Computed values

Q: What does MACE-MPA-0 (machine-learned potential) give for the Hf_Ti defect in Zn2TiO4 (P4_322) (site fraction 1/4)?
A: The substitution energy is -1.15 eV.

Q: What does DFT-PBEsol give for IrRh2In4 (R-3m)?
A: The minimum optical phonon frequency ω_min at the Γ point (imaginary modes negative) is 77.61 cm^-1.

Task: estimate the r²SCAN+rVV10 result for CaPt2GaSi (Cmme).
Answer: density of states N(E) averaged over approximately EF ± 0.4 eV 0.501 states/eV per atom

Q: What does DD-r²SCANH give for the Ir_Pd defect in ZrPd2O6 (P-31m) (site fraction 1/6)?
A: The total spin magnetic moment of the cell is 1 μB.

Q: What does SOGGA give for Ba2ScBiO6 (R-3) (remark: doubtful)?
A: The direction-averaged hole mass mh (harmonic mean) is 2.261 m0.

Task: estimate the MGGAC result for a neutral Ag vacancy in PdAgTl2Cl6 (Fm-3m) (40-atom cell) (remark: doubtful).
Answer: density of states N(E) averaged over approximately EF ± 0.4 eV 0.201 states/eV per atom

Task: estimate the optB88-vdW result for Fe4Co3Ni9 (R-3m).
Answer: density of states N(E) averaged over approximately EF ± 0.4 eV 0.893 states/eV per atom, spin polarization ratio near the Fermi energy -46.43 % and maximum site-projected spin moment 2.765 μB

Q: What does DFT (LDA) give for the (110) surface of ZrTiCoPd (P4mm) (8.3 Å film)?
A: The work function φ is 3.66 eV.

Task: estimate the rVV10 result for MnGeTe3 (R-3).
Answer: density of states N(E) averaged over approximately EF ± 0.2 eV 0.459 states/eV per atom, spin polarization ratio near the Fermi energy 53.34 %, Voigt–Reuss–Hill shear modulus 13.98 GPa, VRH-averaged elastic modulus E 36.61 GPa, elastic stiffness c11 77.82 GPa and elastic stiffness c12 26.68 GPa

Task: estimate the PBE0 result for VNbO4 (Pmma).
Answer: calculated energy gap between occupied and unoccupied states 2.401 eV and maximum site-projected spin moment 1.518 μB

Task: estimate the r²SCAN+D3(BJ)-ATM result for a neutral Cu vacancy in ScCu2O4 (I41/a) (28-atom cell, from the pure elements) (remark: doubtful: it includes the strain energy of another functional's geometry).
Answer: energy of formation 2.70 eV

Task: estimate the DFT-PBEsol result for a (11-20)-oriented IrCo7 surface (R-3m) (thickness t = 6.3 Å).
Answer: magnetization M 1.52 μB/atom

Task: estimate the r²SCAN+D4 result for the P_Sb^{0} defect (site 1 of 2) in In3P2Sb (P3m1) (48-atom supercell, referenced to the pure elements).
Answer: energy of formation -0.51 eV

Task: estimate the SevenNet-l3i5 (machine-learned potential) result for Ru2CuAl3 (P4/nmm).
Answer: Voigt–Reuss–Hill shear modulus 51.14 GPa, VRH-averaged elastic modulus E 139.7 GPa, elastic stiffness c11 251.3 GPa, elastic stiffness c12 133.4 GPa, elastic stiffness c13 143.2 GPa and elastic stiffness c33 217.1 GPa

Q: What does HISS give for Co substituting for Mo in scheelite-type CaMoO4 (I41/a) (1 in 4)?
A: The calculated energy gap between occupied and unoccupied states is 2.670 eV, the total spin magnetic moment of the cell is 3 μB and the maximum site-projected spin moment is 2.037 μB.

Task: estimate the DFT-PBEsol result for the Va_Se^{0} defect in a sheet of Ta5Se2 (28-atom supercell, Se-rich conditions).
Answer: energy of formation 2.54 eV